DFT (PBEsol) gives a (100) film of NbPt3 (about 9 Å thick, with Ni for the outermost Pt) a mean nearest-neighbor separation of 2.537 angstrom, a thickness t measured between outermost atomic centres of 6.405 angstrom and a nearest-neighbor distance between a substituted site and the rest of the film of 2.477 angstrom.